Simulation summary

- free pair of neutral arsenic and bismuth atoms, lowest-lying state found, measured from the free-atom dissociation limit: scalar-relativistic ωB97M-V (remark: not checked against measurements) E_int at R = 0.35 Å 9425.0 eV, E_int at R = 0.4 Å 6518.8 eV, E_int at R = 0.45 Å 4608.1 eV, E_int at R = 0.5 Å 3287.5 eV, E_int at R = 0.6 Å 1764.7 eV, E_int at R = 0.7 Å 1023.9 eV
- free pair of neutral hydrogen and antimony atoms, lowest-lying state found, measured from the free-atom dissociation limit: scalar-relativistic MP2 (remark: not checked against measurements) E_int at R = 0.05 Å 9520.7 eV, E_int at R = 0.07 Å 5943.2 eV, E_int at R = 0.1 Å 3451.1 eV, E_int at R = 0.125 Å 2385.9 eV, E_int at R = 0.15 Å 1740.1 eV, E_int at R = 0.2 Å 1037.7 eV
- free pair of neutral silicon and gallium atoms, lowest-lying state found, measured from the free-atom dissociation limit: scalar-relativistic LDA (remark: not checked against measurements) E_int at R = 0.5 Å 847.4 eV, E_int at R = 0.6 Å 491.4 eV, E_int at R = 0.7 Å 280.0 eV, E_int at R = 0.8 Å 163.0 eV, E_int at R = 0.9 Å 99.12 eV, E_int at R = 1 Å 62.82 eV
- free pair of neutral magnesium and argon atoms, lowest-lying state found, measured from the free-atom dissociation limit: scalar-relativistic CCSD(T) (remark: not checked against measurements) E_int at R = 2.6 Å 0.528 eV, E_int at R = 2.8 Å 0.338 eV, E_int at R = 3 Å 0.209 eV, E_int at R = 3.25 Å 0.108 eV, E_int at R = 3.5 Å 0.049 eV, E_int at R = 3.75 Å 0.017 eV
- free pair of neutral calcium and zirconium atoms, lowest-lying state found, measured from the free-atom dissociation limit: scalar-relativistic PBE0 (remark: not checked against measurements) E_int at R = 2 Å 1.940 eV, E_int at R = 2.2 Å 0.614 eV, E_int at R = 2.4 Å -0.124 eV, E_int at R = 2.6 Å -0.491 eV
- free pair of neutral fluorine and cadmium atoms, lowest-lying state found, measured from the free-atom dissociation limit: scalar-relativistic CCSD(T) (remark: not checked against measurements) E_int at R = 1.8 Å -2.032 eV
- free pair of neutral copper and silver atoms, lowest-lying state found, measured from the free-atom dissociation limit: scalar-relativistic PBE0 (remark: not checked against measurements) E_int at R = 0.3 Å 8561.2 eV, E_int at R = 0.35 Å 5748.4 eV, E_int at R = 0.4 Å 3991.4 eV, E_int at R = 0.45 Å 2875.5 eV, E_int at R = 0.5 Å 2081.5 eV, E_int at R = 0.6 Å 1085.7 eV
- pair of neutral F atoms in vacuum, lowest-lying state found, measured from the free-atom dissociation limit: scalar-relativistic CCSD(T) (remark: not checked against measurements) E_int at R = 0.07 Å 10527.2 eV, E_int at R = 0.1 Å 6252.6 eV, E_int at R = 0.125 Å 4378.4 eV, E_int at R = 0.15 Å 3215.7 eV, E_int at R = 0.2 Å 1933.1 eV, E_int at R = 0.25 Å 1267.0 eV